| crystal | symmetry | case | functional | remark | result |
|---|---|---|---|---|---|
| GeTe2 | I4/mmm | - | r2SCAN+rVV10 | without LO-TO splitting | highest optical phonon frequency at Γ 179 cm^-1 |
| CdZn5S4Se2 | P3m1 | - | PBEsol+D3(BJ) | - | directionally averaged hole effective mass (harmonic mean) 0.345 m_e |
| Pd<sub>2</sub>AuZn<sub>3</sub> | P4/mmm | (001) in-plane biaxial strain of +1.5%, no out-of-plane cell relaxation | HSE06 | - | electronic density of states near the Fermi level (within about 0.2 eV) 0.227 states/eV per atom; elastic strain energy 5.950 meV atom⁻¹; mean in-plane normal stress in the tension-positive convention 4.001 GPa |
| TiNi<sub>2</sub>As<sub>2</sub> | P-3m1 | - | r2SCAN | - | atomic volume 14.9 Å3/atom |
| Rb<sub>2</sub>Li<sub>2</sub>SSe | P4mm | - | optB88-vdW | - | ΔE<sub>f</sub> -1.36 eV atom⁻¹ |
| InGaAlAs<sub>3</sub> | Imm2 | - | HSE06 | - | calculated bandgap energy 1.32 eV |
| SnGeSSe | R3m | at 1.5 GPa | r2SCAN | - | volumetric change -4.713 % |
| LaAg<sub>2</sub>HgSi | I4mm | - | r2SCAN+SOC | - | electronic density of states near the Fermi level (within about 0.2 eV) 0.402 states/eV per atom |
| Cu2AgZn | P4/mmm | - | WC | doubtful | mean magnitude of the group velocity on the Fermi surface 10.33 10⁵ m/s |
| Ba3Hf2O7 | I4/mmm | +1.5% biaxial strain in the (100) plane, other dimensions held | r2SCAN | - | elastic strain energy 6.892 meV atom⁻¹; mean in-plane normal stress in the tension-positive convention 4.424 GPa |
| Ga<sub>4</sub>Al<sub>2</sub>N<sub>4</sub>SbP | Cm | - | HSE06 | - | electronic density of states near the Fermi level (within about 0.4 eV) 0.043 states/eV per atom |
| Rb<sub>2</sub>AgF<sub>5</sub> | P4/mmm | - | SevenNet-l3i5 (machine-learned potential) | - | Hill shear modulus 6.52 GPa; E<sub>VRH</sub> 17.32 GPa; single-crystal elastic constant C11 25.01 GPa; single-crystal elastic constant C12 5.04 GPa; single-crystal elastic constant C13 13.42 GPa; single-crystal elastic constant C33 54.77 GPa |
| ZnCu2SiS4 | Pmn21 | - | r2SCAN | without LO-TO splitting | highest optical phonon frequency at Γ 516 cm^-1 |
| BaSrMgAs<sub>2</sub> | Cmc2<sub>1</sub> | under 0.5 GPa | PBEsol | - | calculated direct band gap 1.064 eV |
| LuIn<sub>6</sub>GaN<sub>8</sub> | P3m1 | - | r2SCAN | without LO-TO splitting | highest optical phonon frequency at Γ 664 cm^-1 |
| SnBi<sub>2</sub>S<sub>2</sub>Te<sub>2</sub> | R3m | - | sX-LDA | doubtful: the gap is so narrow that the bands may be crossed or inverted | calculated direct band gap 0.210 eV |
| CsBi<sub>2</sub>F<sub>7</sub> | Cmmm | under 7.5 GPa | PBEsol | - | lowest optical phonon frequency at Γ (imaginary shown as negative) -123.7 cm^-1; orientationally averaged electronic relative permittivity ε<sub>r</sub>,∞ 3.057; n<sub>∞</sub> (orientational average) 1.748 |
| TaFeIr<sub>2</sub> | I-4m2 | - | MACE-MPA-0 (machine-learned potential) | not the ground state | atomic volume 14.7 Å3/atom |
| MgZrGa6 | P4/mmm | - | MACE-MPA-0 (machine-learned potential) | - | Hill shear modulus 23.05 GPa; E<sub>VRH</sub> 62.67 GPa; single-crystal elastic constant C11 109.9 GPa; single-crystal elastic constant C12 54.35 GPa; single-crystal elastic constant C13 58.74 GPa; single-crystal elastic constant C33 104.2 GPa |
| SrSc<sub>2</sub>HfO<sub>6</sub> | P-3m1 | - | HSE06 | - | calculated bandgap energy 4.84 eV |
| Ba<sub>2</sub>AuCu | Fm-3m | - | HSE06 | - | calculated bandgap energy 0.00 eV |
| MoFe<sub>3</sub>Si<sub>2</sub> | P4/mmm | - | r2SCAN | - | electronic density of states near the Fermi level (within about 0.4 eV) 0.522 states/eV per atom; largest normal-mode wavenumber at the simulation cell's Brillouin-zone center 464.7 cm^-1 |
| ScInN<sub>2</sub> | R-3m | - | PBEsol | - | lowest optical phonon frequency at Γ (imaginary shown as negative) 133.2 cm^-1; orientationally averaged electronic relative permittivity ε<sub>r</sub>,∞ 9.088; direction-averaged lattice contribution to the thermal conductivity at 300 K 12.56 W/m·K; κ<sub>L</sub> perpendicular to c at 300 K 13.10 W/m·K; κ<sub>L</sub> along the c axis at 300 K 11.49 W/m·K; mean κ<sub>lat</sub> of the monoisotopic crystal at T = 300 K 12.57 W/m·K |
| TaRuCoMg | F-43m | - | PBEsol | - | single-crystal elastic constant C44 104.6 GPa; unscreened plasma energy averaged over polarisation directions 2.040 eV; ρ × λ (directional average) 48.22 10⁻¹⁶ Ω m²; VRH Poisson's ratio 0.281; polycrystalline longitudinal elastic wave velocity v<sub>l</sub> 5.634 km/s; transverse acoustic velocity v<sub>T</sub> in polycrystalline form 3.108 km/s |